Calculated properties

formula & system & theory & remark & result \\
\hline
EtOH adsorbed on bare NiAl(110) & associative (non-dissociative) adsorption at 1.08 nm⁻² & vdW-DF2 & - & shortest O_ads–Al_surf bond distance 2.07 Å \\
O* on Al-terminated Al$_{3}$Ti(110) (* = surface-bound atom) & - & rev-vdW-DF2 & - & smallest bond length between O of the adsorbate and Al of the surface 1.79 Å; smallest bond length between O of the adsorbate and Ti of the surface 2.15 Å \\
CH3O adsorbed on Al-terminated Al3Ta(110) & - & rev-vdW-DF2 & - & smallest bond length between O of the adsorbate and Al of the surface 1.91 Å; d_C–H of the adsorbed species 1.10 Å; d_C–O of the adsorbed species 1.45 Å \\
atomic O adsorbed on hydroxylated α-Al2O3(0001), with 5.1 terminal OH and 5.1 bridging OH per nm² & adsorbate surface density 0.73 × 10¹⁸ m⁻² & r2SCAN+rVV10 & a bond of the surface opens & shortest O_ads–Al_surf bond distance 1.87 Å; minimum O_ads–O_surf bond length 1.49 Å \\
EtOH adsorbed on bare Al(111) & coverage 0.91 per nm², intact & rev-vdW-DF2 & - & shortest O_ads–Al_surf bond distance 2.06 Å \\
atomic O adsorbed on Al-terminated θ-CuAl2(001) precovered with 10.9 O per nm² & slab area 1.46 × 10⁻¹⁴ cm² per cell & rev-vdW-DF2 & the surface itself rearranges; the layer rearranges into a higher form than its reference, and a lower one may exist; the layer has a lower arrangement that the search missed; may include a further rebuilding of the surface & smallest bond length between O of the adsorbate and Al of the surface 1.81 Å \\
clean AlN(10$\bar{1}$0) with adsorbed H$_{2}$O$_{2}$ & associative (non-dissociative) adsorption at 1.08 nm⁻² & r2SCAN+rVV10 & at best metastable, as a reacted form is lower in r2SCAN+rVV10 & shortest O_ads–Al_surf bond distance 1.91 Å; shortest O-H···N hydrogen bond length, from adsorbate H to acceptor N 1.51 Å; largest O-H bond length change, adsorbed minus free molecule 0.119 Å; largest change in O–O bond distance upon adsorption 0.024 Å \\